DFT results

Task: estimate the HSE06 hybrid DFT result for BaMg2Sn2 [P4/nmm] (r2SCAN structure).
Answer: ballistic conductance per area (across the (001) plane) 0.0279 ×10¹⁵ S/m², ballistic conductance per area (across the (100) plane) 0.193 ×10¹⁵ S/m², ballistic conductance per area (across the (110) plane) 0.183 ×10¹⁵ S/m², ballistic conductance per area (across the (101) plane) 0.189 ×10¹⁵ S/m² and ballistic conductance per area (across the (111) plane) 0.181 ×10¹⁵ S/m²

Task: estimate the r2SCAN meta-GGA result for Hg on the Hf site in monoclinic HfO2 [P21/c] (spin magnetic moments of 1 and 0 μB in charge states +1 and 0, respectively) (remark: such values missed their lab check).
Answer: relaxation energy (charge +1, from the geometry of charge 0) 0.69 eV, Huang Rhys factor (charge +1, from the geometry of charge 0) 37, effective phonon energy (charge +1, along the +1/0 configuration coordinate) 12 meV, relaxation energy (charge 0, from the geometry of charge +1) 1.08 eV, Huang Rhys factor (charge 0, from the geometry of charge +1) 59 and effective phonon energy (charge 0, along the +1/0 configuration coordinate) 14 meV

Q: What does HSE06-D3(BJ)//r2SCAN+rVV10 give for the reaction Al* + 3 F* + 2 C2H6(g) → Al vacancy + AlF(C2H5)2(g) + 2 HF(g) at a top Al atom (originally bonded to 3 O and 3 F) on (0001) surface of fluorinated α-Al2O3, 15.3 F atoms/nm² (1.37 nm² surface cell) (remark: r2SCAN+rVV10 missed its lab check on which materials etch)?
A: The overall reaction energy per atom removed is 8.35 eV.

Q: What does r2SCAN meta-GGA give for a Zn atom (neighbours O at 1.82, 1.89 and 2.06 Å; nearest metal Ga at 2.97 Å; 1.95 Å from the defect) at an O vacancy (charge +2; the missing O was bonded to 1 In, 1 Ga and 2 Zn; nearest metals Zn at 2.0 Å, Ga at 2.1 Å, Zn at 2.1 Å, In at 2.9 Å and Zn at 3.1 Å) in a-InGaZnO4 at a low density of 4.75 g/cm³ (remark: such values missed their lab check; a learned potential made the glass; the sign means little, as η is near 1)?
A: The quadrupole coupling C_Q of ⁶⁷Zn is 46.6 MHz and the field-gradient asymmetry η is 0.94.

Task: estimate the HSE06 ΔSCF on r2SCAN+rVV10 geometries result for an F atom (bonded to Si of the surface) of reacted ClF3 (split into ClF2HO (with OH from the slab, with no bond to the surface) and F (on Si)) on α-cristobalite SiO2(101) with 4.9 single silanols per nm² (coverage 0.61 per nm²) (remark: its lab check passed, but had no case like this; other products may be lower).
Answer: core-level F 1s binding energy (from the vacuum level of the adsorbate-free surface, calibrated to one measured line) 692.50 eV

Q: What does PBE0-D3(BJ)/SMD//B3LYP-D4 give for the aqueous oxidation of the Ge-Si bond of Ge(SiH3)2(OH)-SiH3 (a cluster model of SiGe) by HO2⁻ (3 further explicit waters, etchant at 1 mol/L, multistep oxidation) (remark: this method missed its lab check; the change with temperature is unreliable; ωB97M-V's barriers for Ge and SiGe are far above those from measured etch rates)?
A: The log10 of the Eyring rate per bond in s⁻¹ (80 °C, 1 mol/L of etchant) is 6.1.

Q: What does harmonic transition-state theory on rev-vdW-DF2 give for the elementary step cyclo[CH(O)CHCHCHCH]* → cyclo[CCH(O)CHCHCH]* + H* on the Rh(211) surface (remark: this method missed its lab check on barriers)?
A: The log10 of the forward rate constant in s⁻¹ (200 °C) is 7.7, the log10 of the forward rate constant in s⁻¹ (300 °C) is 8.6, the log10 of the forward rate constant in s⁻¹ (400 °C) is 9.3 and the log10 of the backward rate constant in s⁻¹ (300 °C, per site at unit coverages) is 7.7.

Task: estimate the r2SCAN+rVV10//rev-vdW-DF2 result for CH2NH on Al/Ir-terminated IrAl(110) (remark: the same calculation in rev-vdW-DF2 missed its lab check).
Answer: adsorption energy (negative if bound) -1.88 eV and formation energy (against CH4(g), NH3(g) and H2(g)) 0.81 eV

Q: What does optB88-vdW//r2SCAN+rVV10 give for the reaction N-H* + ZrCp(NMe2)3 → N-Zr(C5H5)(NMe2)2* + HNMe2 (ZrCp(NMe2)3 = (cyclopentadienyl)tris(dimethylamido)zirconium) on amorphous Si3N4 with 4.3 NH2 and 4.3 NH per nm² (1.16 nm² cell) (remark: not checked against measurements; its edge-sharing tetrahedra may be unusually reactive; one patch of a glass that a learned potential made; the slab has a lower form)?
A: The reaction energy (from the separated reactants to the adsorbed products) is -1.22 eV, the reaction energy (from the separated reactants to the separated products) is -0.95 eV and the desorption energy of the gaseous product is 0.27 eV.

Task: estimate the r2SCAN+rVV10 result for the band of the Si-H stretch of SiH bonded to three Si (3 modes per cell) at the reacting site after the step BH3(g) → BH2* + H* (at two bonded surface atoms (bare Si and bare Si)) on otherwise H-covered Si(110) (1.3 nm² cell) (remark: not checked against measurements; this method's intensities are noisy on Si and Ge, and weak ones by twofold or more; the product may have lower forms).
Answer: infrared intensity (per cell, field normal to the surface) 21 km/mol

Q: What does GGA-PBEsol give for rutile-structured TiO2 with Ti-site Zr substitution (4 in 8 f.u.) (single SQS, zero stress, space group P1, ideal rutile axes with a ≤ b) (remark: the same calculation in PBEsol on the r2SCAN+rVV10 structure missed its lab check)?
A: The optical permittivity along a is 5.84, the optical permittivity along b is 5.83 and the optical permittivity along c is 6.80.

Q: What does B2GP-PLYP-D3(BJ)//ωB97X-D3(BJ) give for the gas-phase dissociation Fe(iPr-amd) → Fe + iPr-amd (iPr-amd: N,N'-diisopropylacetamidinato) (remark: not checked against measurements; a ground state's spin is unsure)?
A: The bond dissociation energy at 0 K is 2.90 eV.